Relaxed structures from a DFT study of these cases:
- a Ga dangling bond (backed by three N) with added Cl near the interface of Si3N4 on the polar faces of Al0.25Ga0.75N
- a Ga dangling bond (backed by three N) near the interface of Si3N4 on the polar faces of Al0.25Ga0.75N

They can include metastable forms and reference structures, such as a clean host or a free molecule. Learned potentials proposed many of the starting structures, and made any amorphous part.

A periodic cell (Al20ClGa55H20N146Si50, charge +1, net moment 1 μB), relaxed in HSE06:
292
Lattice="11.4786 0 0 -0.4415 11.4701 0 -0.3003 -0.2072 23.7841" pbc="T T T"
H 7.275 10.317 0.019
N 10.198 1.207 0.472
N 0.039 6.637 0.535
N 9.175 4.414 0.68
N 6.992 1.985 0.8
N 3.832 2.72 0.837
N 0.75 3.528 0.84
N 6.092 5.033 0.77
N 2.124 8.904 0.839
N 10.563 9.685 0.819
N 4.305 11.082 0.774
N 8.305 7.375 0.917
N 5.243 8.046 0.91
N 1.637 0.421 0.957
N 3.1 5.81 0.961
N 7.468 10.424 1.002
Ga 8.743 2.504 1.239
Ga 10.139 7.863 1.328
Al 9.25 10.972 1.307
Ga 6.539 0.279 1.42
Ga 3.363 0.898 1.433
Al 0.406 1.683 1.353
Ga 5.688 3.196 1.394
Ga 10.951 4.879 1.393
Ga 7.836 5.578 1.442
Al 4.764 6.273 1.45
Ga 1.788 7.055 1.367
Al 0.838 10.192 1.414
Ga 2.579 4.099 1.456
Ga 6.987 8.633 1.538
Ga 3.901 9.332 1.489
N 8.793 2.519 3.245
N 9.227 10.938 3.224
N 0.357 1.758 3.269
N 10.963 4.85 3.305
N 10.101 7.841 3.288
N 0.86 10.076 3.323
N 6.528 0.205 3.368
N 3.494 0.956 3.382
N 5.662 3.323 3.354
N 2.576 4.056 3.404
N 7.827 5.549 3.364
N 4.827 6.33 3.369
N 1.731 7.112 3.363
N 6.95 8.612 3.446
N 3.899 9.321 3.416
Ga 1.685 0.446 3.9
Ga 10.094 1.241 3.925
Ga 7.001 2.015 3.911
Ga 0.8 3.524 3.95
Ga 9.203 4.288 3.943
Al 3.042 5.832 3.906
Ga 10.543 9.646 3.915
Ga 3.904 2.756 3.978
Al 6.09 5.059 3.964
Ga -0.033 6.61 3.984
Ga 8.331 7.342 3.97
Al 5.218 8.077 4.003
Al 2.139 8.851 3.982
Ga 7.456 10.432 3.955
Ga 4.346 11.142 4.022
N 3.001 5.844 5.838
N 1.693 0.457 5.882
N 10.091 1.223 5.878
N 6.993 1.957 5.884
N 3.897 2.749 5.929
N 0.771 3.546 5.906
N 9.251 4.299 5.896
N 6.11 5.045 5.851
N -0.031 6.558 5.937
N 8.336 7.357 5.909
N 5.197 8.122 5.884
N 2.164 8.844 5.883
N 10.53 9.645 5.866
N 7.427 10.448 5.908
N 4.371 11.124 5.981
Al 6.56 0.211 6.501
Ga 3.454 0.958 6.533
Ga 0.375 1.74 6.519
Ga 8.763 2.497 6.497
Ga 5.681 3.259 6.503
Ga 2.564 4.056 6.491
Al 10.98 4.802 6.51
Ga 7.875 5.557 6.487
Ga 4.775 6.316 6.502
Al 1.722 7.09 6.479
Ga 10.112 7.87 6.522
Ga 6.978 8.641 6.492
Al 3.894 9.35 6.496
Ga 0.827 10.131 6.511
Ga 9.212 10.912 6.526
N 6.559 0.213 8.406
N 8.758 2.499 8.444
N 10.99 4.787 8.412
N 7.829 5.55 8.428
N 1.727 7.087 8.377
N 6.945 8.62 8.443
N 3.921 9.303 8.387
N 3.426 0.991 8.523
N 0.4 1.704 8.489
N 5.65 3.286 8.463
N 2.603 4.013 8.458
N 4.825 6.305 8.471
N 10.104 7.902 8.468
N 0.837 10.163 8.479
N 9.215 10.908 8.483
Al 3.914 2.782 9.014
Ga 9.198 4.305 9.017
Al 6.113 5.031 9.039
Ga -0.04 6.598 9.015
Ga 8.314 7.354 9.006
Al 5.226 8.077 9.016
Ga 4.35 11.098 8.978
Al 1.673 0.431 9.07
Ga 10.081 1.23 9.092
Ga 6.987 1.993 9.072
Ga 0.836 3.509 9.094
Ga 3.022 5.812 9.075
Ga 2.151 8.852 9.089
Ga 7.436 10.4 9.071
Ga 10.556 9.681 9.174
N 3.927 2.784 10.92
N 9.198 4.305 10.946
N 6.129 4.999 10.944
N -0.016 6.634 10.945
N 8.342 7.375 10.918
N 5.209 8.072 10.912
N 4.304 11.014 10.927
N 1.643 0.416 10.979
N 10.067 1.289 11.041
N 7.434 10.403 11.039
N 7.039 1.973 11.052
N 0.825 3.483 11.112
N 2.967 5.823 11.052
N 2.176 8.8 11.069
N 10.553 9.744 11.2
Ga 3.464 0.927 11.261
Ga 10.967 4.859 11.516
Ga 6.477 0.159 11.588
Al 0.356 1.687 11.613
Al 8.791 2.572 11.573
Ga 5.688 3.228 11.611
Ga 7.87 5.616 11.574
Ga 4.791 6.267 11.555
Ga 10.094 7.891 11.598
Ga 6.984 8.59 11.557
Al 3.925 9.253 11.583
Ga 2.612 4.023 11.691
Al 1.664 7.067 11.673
Ga 9.132 11.02 11.749
Ga 0.928 10.103 11.853
H 0.297 1.477 13.198
N 6.11 0.003 13.422
Cl 3.443 1.191 13.446
N 8.944 2.942 13.382
N 10.789 5.195 13.445
N 6.966 8.269 13.446
N 8.061 5.761 13.495
N 4.966 6.12 13.474
N 9.981 7.802 13.492
N 4.037 8.702 13.549
N 1.403 7.119 13.556
N 5.619 3.173 13.747
N 3.009 4.254 13.712
N 9.029 0.002 13.81
N 1.511 9.806 13.83
H 6.6 3.408 13.932
H -0.033 4.527 13.869
Si 9.146 4.563 13.925
H 4.243 9.638 13.933
Si 8.384 7.406 14.01
Si 5.47 7.644 14.05
Si -0.226 6.834 14.117
H 0.482 2.652 14.331
Si 4.668 4.663 14.279
Si 2.365 8.348 14.326
Si 5.596 1.332 14.448
H 9.326 10.983 14.365
Si 6.964 11.191 14.497
Si 8.841 1.723 14.569
N 0.553 3.416 15.013
N 7.261 1.387 15.143
Si 0.87 10.606 15.134
Si 2.14 3.943 15.228
N 1.501 0.808 15.453
N 9.2 4.328 15.594
N 10.651 10.657 15.563
N 3.339 2.798 15.749
N 8.454 7.856 15.716
N 4.683 0.509 15.838
N 10.1 1.852 15.774
N 5.68 7.671 15.756
N 6.589 10.191 15.804
N -0.393 6.797 15.869
Si 10.604 3.472 16.036
N 4.737 4.851 15.993
N 2.808 8.058 16.013
Si -0.121 0.807 16.18
Si 3.021 1.194 16.175
H 9.029 5.12 16.199
N 1.952 5.298 16.281
Si 7.031 8.6 16.302
Si 9.795 7.592 16.757
Si 4.372 7.957 16.758
N 1.27 10.015 16.762
Si 5.281 10.887 16.812
H 6.415 2.071 16.941
Si 4.553 3.371 16.891
Si 0.472 5.777 17.028
Si 3.453 5.427 17.092
Si -0.374 10.2 17.178
N 4.238 9.595 17.389
N 11.069 4.227 17.472
Si 2.505 9.175 17.463
N 5.701 2.38 17.606
H 6.813 6.059 17.701
N 2.587 1.397 17.809
N 10.284 8.918 17.805
N -0.147 0.317 17.893
N 9.402 6.437 17.95
N 4.063 6.733 17.97
N 7.075 8.778 18.016
N 6.857 0.138 18.054
N 3.493 4.03 18.079
H 1.98 0.679 18.18
N 0.598 6.766 18.452
H 8.737 2.156 18.561
Si 7.93 6.002 18.658
Si 7.37 10.369 18.748
Si 2.673 2.756 18.83
Si 10.062 3.901 18.92
Si 5.915 1.291 19.037
N 9.655 2.22 18.988
N 8.357 4.439 19.207
Si 10.563 6.528 19.242
N 2.109 8.857 19.195
Si 10.359 0.693 19.304
N 8.974 10.679 19.375
Si 10.103 9.306 19.508
Si 6.499 8.134 19.583
Si 4.275 6.298 19.698
N 4.982 -0.048 19.82
N 1.297 3.048 19.84
Si 1.6 7.281 19.802
N 10.933 4.993 19.939
N 3.819 2.312 19.995
N 5.422 4.918 20.037
N 2.562 5.876 20.131
N 7.495 6.868 20.107
N 4.894 7.939 20.14
N 6.402 2.499 20.242
N 9.891 7.784 20.184
N 6.637 9.762 20.181
Si 7.108 4.071 20.307
N 2.138 0.335 20.361
N -0.026 9.899 20.45
Si 1.718 10.078 20.432
Si 1.123 4.674 20.483
Si 4.9 3.381 20.632
Si 3.771 0.745 20.663
Si 4.784 9.754 20.665
Si 1.127 1.609 20.919
N 10.989 0.942 21.013
H -0.384 10.709 20.969
Si 8.687 7.38 21.332
N 0.694 7.373 21.407
H 0.15 8.234 21.36
N 3.141 9.906 21.523
Si 7.262 10.101 21.778
N 8.373 0.286 22.024
N 7.347 4.338 22.042
N 0.772 4.839 22.192
N 9.543 6.036 22.218
N 8.195 8.749 22.184
H 7.567 0.832 22.346
N 4.067 0.952 22.338
N 4.508 3.656 22.281
N 5.531 10.162 22.262
Si 9.809 1.263 22.387
N 1.667 2.308 22.402
N 10.108 3.043 22.385
H 5.462 6.151 22.401
Si -0.171 6.247 22.501
Si 8.958 4.412 22.694
Si 5.763 4.762 22.802
Si 4.051 10.841 22.811
Si 3.42 2.423 22.902
Si 0.366 3.357 22.901
H 1.894 8.684 23.604
H 10.214 9.458 23.581
H 7.95 7.33 23.692
H 4.973 7.888 23.675

A periodic cell (Al20ClGa55H20N146Si50), relaxed in HSE06:
292
Lattice="11.4786 0 0 -0.4415 11.4701 0 -0.3003 -0.2072 23.7841" pbc="T T T"
H 7.28 10.323 0.015
N 10.198 1.204 0.472
N 0.038 6.634 0.532
N 9.174 4.41 0.677
N 6.992 1.983 0.798
N 3.832 2.717 0.832
N 0.75 3.526 0.836
N 6.092 5.031 0.765
N 2.124 8.902 0.836
N 10.563 9.683 0.817
N 4.306 11.078 0.771
N 8.306 7.374 0.913
N 5.244 8.044 0.905
N 1.637 0.418 0.954
N 3.101 5.809 0.956
N 7.47 10.423 1
Ga 8.744 2.502 1.236
Al 0.406 1.681 1.35
Ga 10.14 7.86 1.325
Al 9.251 10.971 1.306
Ga 6.538 0.277 1.416
Ga 3.364 0.896 1.428
Ga 5.687 3.195 1.388
Ga 2.579 4.097 1.45
Ga 10.951 4.877 1.389
Ga 7.836 5.577 1.437
Al 4.765 6.271 1.444
Ga 1.788 7.053 1.363
Al 0.839 10.19 1.412
Ga 6.988 8.632 1.533
Ga 3.901 9.33 1.486
N 8.794 2.519 3.243
N 9.228 10.938 3.222
N 0.358 1.758 3.265
N 5.663 3.324 3.349
N 10.963 4.85 3.301
N 10.102 7.841 3.284
N 0.861 10.075 3.32
N 6.529 0.205 3.364
N 3.495 0.956 3.377
N 2.576 4.056 3.397
N 7.828 5.549 3.36
N 4.828 6.33 3.364
N 1.732 7.113 3.358
N 6.95 8.613 3.441
N 3.899 9.321 3.412
Ga 1.687 0.447 3.9
Ga 10.096 1.242 3.926
Ga 7.001 2.016 3.91
Ga 0.802 3.525 3.948
Ga 9.204 4.289 3.942
Al 3.043 5.833 3.904
Ga 10.544 9.646 3.915
Ga 3.905 2.757 3.975
Al 6.091 5.059 3.962
Ga -0.033 6.61 3.983
Ga 8.332 7.343 3.969
Al 5.219 8.077 4.001
Al 2.139 8.851 3.981
Ga 7.456 10.433 3.955
Ga 4.346 11.142 4.021
N 6.111 5.047 5.846
N 3.002 5.847 5.832
N 1.694 0.459 5.879
N 10.093 1.226 5.877
N 6.994 1.959 5.88
N 3.897 2.752 5.92
N 0.773 3.549 5.901
N 9.253 4.301 5.892
N -0.03 6.559 5.933
N 8.337 7.359 5.905
N 5.198 8.125 5.879
N 2.166 8.846 5.879
N 10.532 9.647 5.864
N 7.428 10.451 5.905
N 4.372 11.127 5.976
Al 6.56 0.214 6.504
Ga 3.455 0.964 6.538
Ga 0.378 1.744 6.525
Ga 8.763 2.5 6.501
Ga 5.68 3.262 6.506
Ga 2.566 4.059 6.495
Al 10.983 4.803 6.513
Ga 7.876 5.558 6.489
Ga 4.776 6.318 6.504
Al 1.723 7.092 6.48
Ga 10.113 7.872 6.525
Ga 6.979 8.643 6.495
Al 3.896 9.354 6.497
Ga 0.829 10.135 6.514
Ga 9.213 10.915 6.53
N 6.559 0.218 8.404
N 8.758 2.503 8.443
N 10.994 4.79 8.41
N 7.832 5.553 8.425
N 1.728 7.093 8.372
N 6.948 8.625 8.44
N 3.923 9.309 8.384
N 3.427 0.998 8.517
N 0.403 1.709 8.489
N 5.649 3.289 8.459
N 2.606 4.018 8.451
N 4.829 6.31 8.464
N 10.106 7.906 8.466
N 0.838 10.168 8.478
N 9.217 10.912 8.482
Al 3.912 2.791 9.034
Ga 9.202 4.309 9.023
Al 6.113 5.033 9.043
Ga -0.037 6.601 9.02
Ga 8.315 7.357 9.011
Al 5.227 8.081 9.019
Ga 4.348 11.105 8.985
Al 1.678 0.437 9.076
Ga 10.083 1.235 9.096
Ga 6.984 2 9.081
Ga 0.846 3.515 9.115
Ga 3.023 5.816 9.085
Ga 2.154 8.855 9.094
Ga 7.436 10.405 9.077
Ga 10.558 9.686 9.181
N 3.92 2.796 10.927
N 9.2 4.31 10.947
N 6.131 4.999 10.937
N -0.014 6.638 10.943
N 8.344 7.378 10.919
N 5.213 8.081 10.908
N 4.303 11.023 10.927
N 1.646 0.422 10.978
N 10.068 1.293 11.04
N 2.967 5.837 11.034
N 7.435 10.409 11.04
N 7.039 1.978 11.053
N 0.829 3.488 11.116
N 2.179 8.809 11.067
N 10.555 9.749 11.202
Ga 3.466 0.948 11.282
Ga 10.975 4.86 11.523
Ga 6.475 0.166 11.595
Al 0.36 1.694 11.616
Al 8.791 2.577 11.575
Ga 5.678 3.231 11.635
Ga 7.864 5.617 11.579
Ga 4.786 6.269 11.559
Ga 10.098 7.894 11.603
Ga 6.985 8.593 11.562
Al 3.929 9.26 11.588
Al 1.671 7.069 11.675
Ga 2.609 4.052 11.789
Ga 9.132 11.027 11.758
Ga 0.934 10.111 11.861
H 0.29 1.443 13.194
N 6.105 0.004 13.425
N 8.956 2.942 13.381
N 10.803 5.197 13.449
N 6.975 8.276 13.449
Cl 3.443 1.143 13.462
N 8.079 5.764 13.491
N 5.007 6.115 13.457
N 1.389 7.155 13.545
N 9.985 7.808 13.494
N 4.043 8.703 13.546
N 5.595 3.168 13.731
N 2.958 4.286 13.673
N 9.022 0.006 13.812
N 1.518 9.823 13.83
H -0.014 4.53 13.876
Si 9.159 4.564 13.924
H 4.253 9.636 13.934
H 6.56 3.428 13.955
Si 8.388 7.407 14.008
Si 5.479 7.627 14.042
Si -0.218 6.839 14.115
Si 4.56 4.662 14.223
H 0.466 2.631 14.324
Si 2.366 8.356 14.317
Si 5.566 1.34 14.448
H 9.317 10.987 14.368
Si 6.954 11.2 14.5
Si 8.832 1.73 14.574
N 0.559 3.389 15.006
N 7.25 1.394 15.143
Si 2.18 3.906 15.141
Si 0.871 10.607 15.138
N 1.498 0.801 15.474
N 9.211 4.32 15.59
N 10.648 10.65 15.563
N 8.456 7.852 15.716
N 10.091 1.841 15.782
N 3.352 2.753 15.774
N 5.682 7.666 15.752
N 6.592 10.189 15.806
N 4.679 0.481 15.851
N -0.393 6.79 15.869
Si 10.62 3.46 16.025
N 4.696 4.842 15.959
N 2.808 8.058 16.005
Si -0.124 0.802 16.182
Si 3.019 1.183 16.209
H 9.042 5.107 16.2
N 1.939 5.258 16.263
Si 7.031 8.596 16.295
Si 4.369 7.938 16.75
Si 9.797 7.582 16.752
N 1.267 10.002 16.766
Si 5.276 10.871 16.81
H 6.401 2.06 16.932
Si 4.537 3.359 16.872
Si 0.483 5.753 17.012
Si 3.431 5.402 17.066
Si -0.377 10.191 17.176
N 4.243 9.573 17.399
N 11.062 4.214 17.471
Si 2.507 9.162 17.457
N 5.701 2.381 17.606
H 6.804 6.053 17.701
N 2.585 1.361 17.845
N 10.283 8.908 17.806
N -0.158 0.304 17.896
N 9.396 6.429 17.945
N 4.045 6.713 17.956
N 7.077 8.77 18.013
N 6.857 0.128 18.055
N 3.499 4.028 18.092
H 1.995 0.644 18.237
N 0.597 6.749 18.445
H 8.751 2.14 18.52
Si 7.926 5.994 18.653
Si 7.369 10.359 18.745
Si 2.67 2.752 18.822
Si 10.058 3.89 18.912
Si 5.918 1.288 19.023
N 9.645 2.208 18.995
N 8.351 4.431 19.203
Si 10.561 6.515 19.23
N 2.105 8.848 19.196
Si 10.353 0.682 19.303
N 8.97 10.667 19.382
Si 10.102 9.295 19.505
Si 6.493 8.124 19.573
Si 4.265 6.282 19.676
N 4.979 -0.051 19.819
N 1.287 3.038 19.837
Si 1.597 7.269 19.794
N 10.925 4.983 19.937
N 3.796 2.315 20.016
N 5.421 4.914 20.041
N 2.556 5.866 20.135
N 7.493 6.862 20.104
N 4.888 7.927 20.129
N 6.392 2.491 20.243
N 9.893 7.771 20.18
N 6.631 9.751 20.178
Si 7.101 4.062 20.3
N 2.135 0.32 20.38
Si 1.716 10.065 20.435
Si 1.118 4.665 20.475
N -0.029 9.888 20.453
Si 4.893 3.377 20.627
Si 3.768 0.743 20.661
Si 4.781 9.745 20.656
Si 1.125 1.603 20.916
N 10.986 0.935 21.014
H -0.386 10.7 20.968
Si 8.685 7.372 21.324
N 0.692 7.366 21.407
H 0.147 8.226 21.357
N 3.141 9.891 21.525
Si 7.26 10.091 21.771
N 8.371 0.276 22.025
N 7.346 4.33 22.038
N 0.767 4.833 22.188
N 9.54 6.03 22.218
N 8.195 8.74 22.181
H 7.564 0.825 22.336
N 4.067 0.944 22.339
N 4.509 3.652 22.282
N 5.531 10.153 22.26
Si 9.808 1.256 22.382
N 1.665 2.302 22.402
N 10.105 3.036 22.385
H 5.466 6.149 22.399
Si -0.174 6.242 22.493
Si 8.956 4.407 22.688
Si 5.764 4.758 22.794
Si 4.052 10.832 22.805
Si 3.42 2.417 22.895
Si 0.364 3.352 22.897
H 1.894 8.683 23.6
H 10.214 9.456 23.579
H 7.953 7.331 23.688
H 4.973 7.888 23.67

A periodic cell (Al20ClGa55H20N146Si50, charge +2), relaxed in HSE06:
292
Lattice="11.4786 0 0 -0.4415 11.4701 0 -0.3003 -0.2072 23.7841" pbc="T T T"
H 7.272 10.317 0.019
N 10.199 1.206 0.471
N 0.04 6.637 0.533
N 9.174 4.412 0.678
N 6.99 1.985 0.794
N 3.833 2.72 0.833
N 0.75 3.527 0.837
N 6.09 5.033 0.766
N 2.125 8.905 0.836
N 10.563 9.685 0.817
N 4.303 11.085 0.77
N 8.304 7.375 0.916
N 5.243 8.047 0.907
N 1.638 0.425 0.965
N 3.096 5.809 0.974
N 7.467 10.424 1.001
Ga 8.741 2.505 1.244
Ga 10.136 7.864 1.331
Al 9.248 10.97 1.31
Ga 6.541 0.279 1.423
Ga 3.371 0.9 1.441
Al 0.397 1.688 1.358
Ga 5.69 3.196 1.399
Ga 10.949 4.878 1.395
Ga 7.837 5.579 1.444
Ga 1.78 7.062 1.373
Al 0.836 10.187 1.416
Ga 2.574 4.089 1.461
Al 4.772 6.277 1.453
Ga 6.988 8.633 1.541
Ga 3.902 9.334 1.49
N 8.793 2.518 3.245
N 9.227 10.938 3.224
N 0.358 1.757 3.268
N 10.963 4.849 3.304
N 10.103 7.841 3.287
N 0.861 10.079 3.321
N 6.527 0.207 3.368
N 3.493 0.957 3.383
N 5.662 3.323 3.354
N 2.577 4.058 3.402
N 7.827 5.548 3.363
N 4.824 6.329 3.367
N 1.734 7.112 3.361
N 6.949 8.612 3.446
N 3.899 9.323 3.414
Ga 1.685 0.447 3.911
Ga 10.093 1.24 3.929
Ga 7.001 2.015 3.918
Ga 9.202 4.288 3.946
Al 3.042 5.833 3.917
Ga 10.543 9.647 3.918
Ga 3.906 2.757 3.984
Ga 0.8 3.525 3.955
Al 6.09 5.058 3.968
Ga -0.035 6.609 3.987
Ga 8.331 7.342 3.972
Al 5.218 8.079 4.006
Al 2.14 8.854 3.985
Ga 7.455 10.432 3.959
Ga 4.347 11.142 4.027
N 3.001 5.844 5.842
N 1.694 0.458 5.888
N 10.093 1.224 5.88
N 6.993 1.958 5.888
N 3.896 2.75 5.93
N 0.773 3.546 5.907
N 9.253 4.299 5.897
N 6.109 5.045 5.853
N -0.03 6.557 5.938
N 8.336 7.357 5.909
N 5.196 8.122 5.885
N 2.165 8.844 5.884
N 10.532 9.646 5.867
N 7.427 10.449 5.91
N 4.37 11.125 5.983
Al 6.559 0.212 6.506
Ga 3.454 0.96 6.542
Ga 0.376 1.741 6.527
Ga 8.764 2.498 6.501
Ga 5.68 3.26 6.509
Ga 2.564 4.056 6.5
Al 10.982 4.801 6.514
Ga 7.876 5.557 6.489
Ga 4.775 6.317 6.507
Al 1.722 7.09 6.483
Ga 10.112 7.87 6.522
Ga 6.978 8.64 6.493
Al 3.895 9.352 6.5
Ga 0.827 10.132 6.515
Ga 9.213 10.913 6.528
N 6.557 0.213 8.411
N 8.759 2.499 8.447
N 10.993 4.786 8.416
N 7.83 5.55 8.429
N 1.729 7.086 8.381
N 6.946 8.62 8.442
N 3.922 9.306 8.392
N 3.426 0.993 8.533
N 0.403 1.706 8.496
N 5.647 3.285 8.47
N 2.605 4.013 8.465
N 4.825 6.305 8.475
N 10.105 7.901 8.468
N 0.838 10.165 8.484
N 9.216 10.91 8.484
Al 3.912 2.784 9.03
Ga 9.2 4.305 9.018
Al 6.114 5.031 9.037
Ga -0.04 6.598 9.016
Ga 8.315 7.354 9.005
Al 5.227 8.077 9.015
Ga 4.348 11.1 8.984
Al 1.674 0.433 9.076
Ga 10.083 1.231 9.093
Ga 6.988 1.994 9.072
Ga 0.841 3.51 9.109
Ga 3.022 5.81 9.082
Ga 2.152 8.851 9.088
Ga 7.436 10.4 9.068
Ga 10.556 9.68 9.169
N 3.922 2.785 10.943
N 9.198 4.306 10.948
N 6.131 4.998 10.943
N -0.016 6.635 10.947
N 8.342 7.375 10.919
N 5.212 8.074 10.912
N 4.299 11.018 10.939
N 1.645 0.419 10.991
N 10.071 1.29 11.045
N 7.435 10.403 11.037
N 7.041 1.971 11.055
N 0.829 3.484 11.13
N 2.969 5.822 11.057
N 2.176 8.8 11.07
N 10.554 9.743 11.197
Ga 3.461 0.933 11.273
Ga 10.968 4.86 11.515
Ga 4.791 6.267 11.547
Ga 6.479 0.158 11.582
Al 0.356 1.691 11.621
Al 8.793 2.573 11.57
Ga 5.69 3.227 11.604
Ga 7.869 5.617 11.569
Ga 10.094 7.891 11.593
Ga 6.986 8.591 11.553
Al 3.925 9.252 11.579
Al 1.666 7.064 11.669
Ga 9.134 11.019 11.738
Ga 2.612 4.032 11.752
Ga 0.926 10.102 11.837
H 0.301 1.463 13.212
N 6.118 0.001 13.421
N 8.947 2.943 13.382
N 10.784 5.202 13.446
N 6.969 8.28 13.448
Cl 3.451 1.189 13.49
N 8.061 5.767 13.494
N 4.993 6.111 13.466
N 9.98 7.808 13.491
N 1.397 7.128 13.557
N 4.04 8.694 13.55
N 3.003 4.239 13.73
N 9.032 0.002 13.808
N 5.621 3.167 13.76
N 1.513 9.804 13.83
H -0.038 4.533 13.865
Si 9.144 4.565 13.924
H 4.25 9.631 13.93
H 6.596 3.42 13.952
Si 8.384 7.411 14.007
Si 5.478 7.638 14.043
Si -0.231 6.837 14.116
Si 4.627 4.653 14.245
H 0.466 2.666 14.313
Si 2.371 8.346 14.321
Si 5.622 1.342 14.429
H 9.329 10.979 14.356
Si 6.971 11.184 14.492
Si 8.845 1.721 14.561
N 0.542 3.416 15.01
N 7.268 1.381 15.147
Si 0.864 10.588 15.134
Si 2.121 3.98 15.184
N 1.513 0.793 15.476
N 9.192 4.329 15.595
N 10.65 10.657 15.567
N 8.456 7.856 15.716
N 4.706 0.526 15.845
N 10.096 1.851 15.776
N 5.684 7.663 15.754
N 6.592 10.187 15.804
N 3.275 2.818 15.853
N -0.396 6.8 15.87
Si 10.598 3.475 16.033
N 4.719 4.838 15.976
N 2.812 8.055 16.013
Si 3.055 1.159 16.15
Si -0.135 0.805 16.178
H 9.022 5.122 16.197
N 1.939 5.303 16.285
Si 7.034 8.594 16.301
Si 9.795 7.591 16.757
Si 4.378 7.957 16.752
N 1.272 10.009 16.76
Si 5.301 10.886 16.817
H 6.423 2.066 16.937
Si 4.583 3.391 16.915
Si 0.461 5.779 17.03
Si 3.437 5.44 17.078
Si -0.37 10.199 17.183
N 4.238 9.601 17.374
N 11.066 4.225 17.471
Si 2.507 9.17 17.464
N 5.707 2.368 17.605
H 6.813 6.056 17.699
N 2.573 1.387 17.796
N 10.286 8.919 17.807
N -0.126 0.324 17.897
H 1.767 0.803 18.029
N 9.403 6.438 17.953
N 4.067 6.732 17.962
N 7.074 8.776 18.016
N 6.868 0.137 18.057
N 3.501 4.039 18.081
H 8.751 2.147 18.533
N 0.593 6.767 18.454
Si 7.931 6 18.657
Si 2.676 2.76 18.835
Si 7.378 10.363 18.751
Si 10.06 3.899 18.917
Si 5.926 1.282 19.047
N 9.657 2.216 18.984
N 8.358 4.435 19.202
Si 10.561 6.526 19.247
N 2.114 8.854 19.189
Si 10.361 0.693 19.31
N 8.981 10.679 19.369
Si 10.106 9.303 19.51
Si 6.503 8.13 19.584
Si 4.277 6.298 19.692
N 4.991 -0.056 19.813
N 1.307 3.047 19.837
Si 1.599 7.279 19.8
N 10.935 4.987 19.938
N 3.843 2.3 19.964
N 5.42 4.91 20.018
N 2.563 5.871 20.12
N 7.496 6.862 20.108
N 4.894 7.937 20.135
N 6.411 2.494 20.243
N 9.891 7.783 20.189
N 6.643 9.758 20.182
N 2.143 0.341 20.331
Si 7.117 4.065 20.307
N -0.019 9.898 20.444
Si 1.722 10.079 20.418
Si 1.123 4.676 20.483
Si 4.908 3.374 20.629
Si 3.776 0.735 20.653
Si 4.789 9.75 20.664
Si 1.128 1.604 20.916
N 10.994 0.94 21.011
H -0.378 10.705 20.968
Si 8.687 7.377 21.336
N 0.698 7.367 21.404
H 0.158 8.231 21.359
N 3.14 9.916 21.512
Si 7.264 10.099 21.782
N 8.374 0.284 22.021
N 7.346 4.337 22.039
N 0.777 4.836 22.191
N 9.545 6.032 22.215
N 8.195 8.746 22.185
H 7.569 0.832 22.342
N 4.067 0.954 22.326
N 4.504 3.655 22.272
N 5.529 10.161 22.259
Si 9.808 1.261 22.393
N 1.667 2.301 22.398
N 10.109 3.04 22.381
H 5.456 6.143 22.388
Si -0.17 6.245 22.503
Si 8.958 4.411 22.695
Si 5.763 4.759 22.802
Si 4.053 10.843 22.81
Si 3.422 2.42 22.902
Si 0.363 3.354 22.9
H 1.893 8.683 23.6
H 10.211 9.456 23.579
H 7.947 7.332 23.691
H 4.975 7.891 23.672
